At the DFT-r2SCAN level, Ba₃SnO₅ in P4̄3m, #215 shows a formation energy from the elements of -2.5 eV atom⁻¹. At the r2SCAN+D3(BJ) level, HfPtVS₆ in P312, #149 shows a formation energy from the elements of -1.1 eV atom⁻¹. At the DFT-PBEsol level, Pb₄Zn₂Se₅Te in P3m1, #156 shows a formation energy from the elements of -0.4 eV atom⁻¹. According to DFT-PBEsol, TaCu₃ in P6₃/mmc, #194 has a formation energy from the elements of 0.2 eV atom⁻¹. At the PET-OMat-S (machine-learned potential) level, VCr₇ in P4/mmm, #123 shows a formation energy from the elements of 0.0 eV atom⁻¹. At the vdW-DF3-opt1 level, Pd₅Ge in Cmme, #67 shows a formation energy from the elements of -0.2 eV atom⁻¹. According to HSE06+D3(BJ), WNb3Se8 in P-6m2 (remark: doubtful: it includes the strain energy of another functional's geometry) has a formation energy from the elements of -0.9 eV atom⁻¹. At the DFT-r2SCAN level, Ni₃CuInBi in P3m1, #156 (remark: doubtful: it includes the strain energy of another functional's geometry) shows a formation energy from the elements of 0.1 eV atom⁻¹. At the PET-OMAD-S (machine-learned potential) level, ordered Pd₂Al₁.₅Ga₁.₅ in Pm, #6 (Pm order with 50% unlike pairs) shows a formation energy from the elements of -0.7 eV atom⁻¹. At the DFT (LDA) level, Na3BiSe4 in Cmmm (remark: doubtful: it includes the strain energy of another functional's geometry) shows a formation energy from the elements of -0.7 eV atom⁻¹. According to PET-OMat-S (machine-learned potential), Zr₃Sb in I4̄, #82 has a formation energy from the elements of -0.5 eV atom⁻¹. At the DFT-PBEsol level, CsRbZnH4 in Cmcm shows a formation energy from the elements of -0.1 eV atom⁻¹. According to SevenNet-l3i5 (machine-learned potential), PtSn₃S₆Se₂ in C2, #5 has a formation energy from the elements of -0.4 eV atom⁻¹. According to mBEEF, CsMg₃CdP₃ in Pmm2, #25 has a formation energy from the elements of -0.7 eV atom⁻¹. At the DFT-r2SCAN level, AlBPSb in Pm, #6 shows a formation energy from the elements of 0.0 eV atom⁻¹. At the WC level, Nb₈Ga in I4/mmm, #139 (remark: doubtful: it includes the strain energy of another functional's geometry) shows a formation energy from the elements of -0.1 eV atom⁻¹. According to vdW-DF2, Fe₃Co₃Pt₄ in P3m1, #156 (remark: doubtful: it includes the strain energy of another functional's geometry) has a formation energy from the elements of 0.1 eV atom⁻¹. At the vdW-DF level, NbRuIrCu in Pmmm, #47 shows a formation energy from the elements of -0.2 eV atom⁻¹. At the DFT-r2SCAN level, Ni7Sn in P-6m2 (remark: doubtful) shows a formation energy from the elements of 0.0 eV atom⁻¹. At the PBEsol+D3(BJ) level, P₂O₂Se in I4/mmm, #139 (remark: doubtful: it includes the strain energy of another functional's geometry) shows a formation energy from the elements of -0.4 eV atom⁻¹. At the DFT-HSE06 level, Y₅TiZn₆ in Immm, #71 shows a formation energy from the elements of -0.3 eV atom⁻¹. According to DFT-PBEsol, Mg₄ScAlO₇ in P6₃/mmc, #194 has a formation energy from the elements of -3.0 eV atom⁻¹. According to DFT-PBEsol, Ga₃Al₂N₂As₃ in Cm, #8 has a formation energy from the elements of -0.4 eV atom⁻¹. According to DFT-r2SCAN, MoCu₅ in Cmmm, #65 (remark: doubtful: it includes the strain energy of another functional's geometry) has a formation energy from the elements of 0.3 eV atom⁻¹. At the TPSS level, Pb2ScBiO6 in Fm-3m shows a formation energy from the elements of -1.6 eV atom⁻¹. According to DFT-PBEsol, Ca₃Fe₂O₅Cl₂ in I4/mmm, #139 (remark: doubtful) has a formation energy from the elements of -2.2 eV atom⁻¹. According to BEEF-vdW, Sr2Zn3Ge5 in P-4m2 has a formation energy from the elements of -0.2 eV atom⁻¹. At the DFT-PBEsol level, Ta₂Cr₃Fe in R3̄m, #166 shows a formation energy from the elements of -0.1 eV atom⁻¹. At the vdW-DF2 level, CCl2OS in P21/c shows a formation energy from the elements of -0.6 eV atom⁻¹. According to DFT-r2SCAN, Ti8Co4SnSb3 in Cm has a formation energy from the elements of -0.4 eV atom⁻¹. According to DFT-HSE06, Nb2Mo5 in C2/m has a formation energy from the elements of -0.1 eV atom⁻¹. According to DFT-r2SCAN, Co4PdNi in P-6m2 has a formation energy from the elements of 0.0 eV atom⁻¹.